Within HSE06, the Ca_Ga-As_N complex in gallium nitride (charge +2, spin 1/2, about C1 symmetry, nucleus: N with 3 Ga at 1.89 to 1.94 Å and 1 Ca at 2.17 Å, 3.13 Å from the atom with the most spin) is found to have an isotropic part of the nitrogen-14 hyperfine tensor of 8.90 MHz, an axial part b of the ¹⁴N hyperfine interaction (A∥ = a_iso + 2b) of 4.24 MHz, a C_Q(¹⁴N) of -2.41 MHz, a η_Q of 0.15, a Voronoi spin population of the atom of 0.081 electrons and a s-orbital spin population in the atom's PAW sphere of 0.004 electrons.
Be on B's site next to N on B's site in h-BN (P63/mmc) (at the measured lattice, charge 0, spin 1/2, about Cs symmetry, nucleus: N with 1 N at 1.38 Å and 2 B at 1.46 to 1.48 Å, 1.38 Å from the atom with the most spin) was studied in HSE06, where its isotropic part of the nitrogen-14 hyperfine tensor equals -0.53 MHz, its axial part b of the ¹⁴N hyperfine interaction (A∥ = a_iso + 2b) equals 4.67 MHz, its C_Q(¹⁴N) equals 5.21 MHz, its η_Q equals 0.29, its Voronoi spin population of the atom equals 0.073 electrons and its p-orbital spin population in the atom's PAW sphere equals 0.039 electrons.
The Zn_Al-S_N complex in aluminum nitride (charge +1, spin 1/2, about Cs symmetry, nucleus: N with 3 Al at 1.91 Å and 1 Zn at 2.14 Å, with the most spin) was studied in HSE06, where its isotropic part of the nitrogen-14 hyperfine tensor equals 16.5 MHz, its axial part b of the ¹⁴N hyperfine interaction (A∥ = a_iso + 2b) equals 28.6 MHz, its C_Q(¹⁴N) equals 5.26 MHz, its η_Q equals 0.02, its Voronoi spin population of the atom equals 0.593 electrons and its s-orbital spin population in the atom's PAW sphere equals 0.014 electrons.
Within PBEsol on HSE06 geometries, a Sc_Si center in sinoite (disilicon dinitride oxide) (charge 0, spin 1/2, about C1 symmetry, nucleus: N with 2 Si at 1.66 to 1.68 Å and 1 Sc at 1.99 Å, 3.04 Å from the atom with the most spin) is found to have an isotropic part of the nitrogen-14 hyperfine tensor of 5.56 MHz, an axial part b of the ¹⁴N hyperfine interaction (A∥ = a_iso + 2b) of 3.81 MHz, a C_Q(¹⁴N) of 1.06 MHz and a Voronoi spin population of the atom of 0.082 electrons.